First-principles data

Within r²SCAN, an O atom (bonded to 1 In and 2 Ga; 3.22 Å from the defect) at an O vacancy (charge +2; the missing O was bonded to 2 In and 1 Ga; nearest metals In at 1.9 Å, In at 2.5 Å, Ga at 2.7 Å, Ga at 3.4 Å and In at 3.8 Å) in amorphous InGaZnO4 of low density (4.75 g/cm³) (remark: such values missed their lab check; a learned potential made the glass) is found to have a quadrupole coupling C_Q of ¹⁷O of 5.33 MHz and a field-gradient asymmetry η of 0.53. An O atom (bonded to 2 In and 2 Ga at 1.90 to 2.27 Å) in amorphous In-Ga-Zn-O (In:Ga:Zn = 4:1:1) (quenched sample no. 4, free of defects) was studied in r2SCAN with semicore states (remark: such values missed their lab check; a learned potential made the glass), where its quadrupole coupling C_Q of ¹⁷O equals 4.10 MHz. An O atom (bonded to 3 Ga and 1 Zn; to 2 Ga and 1 Zn without the defect; 3.88 Å from the defect) at an O vacancy holding one H (charge -1; as H on metal; the missing O was bonded to 1 In and 2 Ga; nearest metals Ga at 1.6 Å, Ga at 2.2 Å, In at 2.5 Å, Ga at 2.7 Å and Ga at 3.5 Å) in amorphous In-Ga-Zn oxide (In:Ga:Zn = 2:3:1) was studied in HSE06 on r2SCAN geometries (remark: such values missed their lab check; a learned potential made the glass; it may ionize in a larger cell; metals trap two of the electrons, and in HSE06 such forms are almost never as stable as charge +1; the sign means little, as η is near 1), where its quadrupole coupling C_Q of ¹⁷O equals 2.44 MHz. An O atom (bonded to 2 In and 1 Ga at 1.87 to 2.21 Å) in amorphous In-Ga-Zn-O (In:Ga:Zn = 2:1:1) (quenched sample no. 7, free of defects) was studied in r2SCAN with semicore states (remark: such values missed their lab check; a learned potential made the glass), where its quadrupole coupling C_Q of ¹⁷O equals 6.00 MHz. An O atom (bonded to 3 In and 1 Zn; 3.58 Å from the defect) at an O vacancy holding two H (charge 0; as two H on metals; the missing O was bonded to 2 In and 1 Zn; nearest metals In at 2.1 Å, In at 2.1 Å, Zn at 2.2 Å, In at 3.2 Å and Zn at 3.2 Å) in amorphous In-Ga-Zn-O (In:Ga:Zn = 5:1:3) was studied in HSE06 on r2SCAN geometries (remark: such values missed their lab check; a learned potential made the glass), where its quadrupole coupling C_Q of ¹⁷O equals -1.40 MHz. An O atom (bonded to 3 In and 1 Zn; to 3 In without the defect; 3.38 Å from the defect) at interstitial H (charge -1; as a hydroxyl; nearest metals In at 2.6 Å, Ga at 2.7 Å, In at 2.8 Å, In at 2.9 Å and In at 2.9 Å) in amorphous In-Ga-Zn oxide (In:Ga:Zn = 2:2:1) was studied in HSE06 on r2SCAN geometries (remark: such values missed their lab check; a learned potential made the glass; the structure isn't a minimum in HSE06; metals trap two of the electrons, and in HSE06 such forms are almost never as stable as charge +1; includes a lasting rearrangement of the glass), where its quadrupole coupling C_Q of ¹⁷O equals -2.54 MHz. An O atom (bonded to 1 Ga and 2 Zn; to 2 Ga and 1 Zn without the defect; 3.68 Å from the defect) at interstitial H (charge +1; as a hydroxyl; nearest metals Ga at 2.4 Å, Zn at 2.4 Å, Zn at 2.6 Å, Ga at 3.2 Å and Zn at 3.4 Å) in amorphous In-Ga-Zn-O (In:Ga:Zn = 1:3:6) was studied in HSE06 on r2SCAN geometries (remark: such values missed their lab check; a learned potential made the glass), where its quadrupole coupling C_Q of ¹⁷O equals -3.06 MHz. An O atom (bonded to 2 In and 2 Zn; 2.96 Å from the defect) at an O vacancy holding two H (charge 0; as two H on metals; the missing O was bonded to 1 In, 1 Ga and 2 Zn; nearest metals Ga at 1.9 Å, Zn at 2.1 Å, Zn at 2.1 Å, In at 2.4 Å and Zn at 3.3 Å) in amorphous In-Ga-Zn-O (In:Ga:Zn = 2:1:3) was studied in LAK on r2SCAN geometries (remark: such values missed their lab check; a learned potential made the glass), where its quadrupole coupling C_Q of ¹⁷O equals 5.19 MHz.